(001)-oriented polar orthorhombic ZrO2 (space group Pca2_1) between short-circuited (110)-oriented tungsten electrodes (8 cation planes thick, bcc W strained to fit the film, abrupt single-domain model, polarization counted from cubic fluorite, with 1/2 O added and 1/2 H added for each outermost cation at its top interface, polarized toward the top interface) was studied in PBEsol with a finer k-mesh on r2SCAN+rVV10 geometries (remark: not checked against measurements; includes any change in the interface's reconstruction), where its hydroxylation energy of the stoichiometric interface relative to O2 and H2 at 0 K, uncorrected equals -4.26 eV per OH added.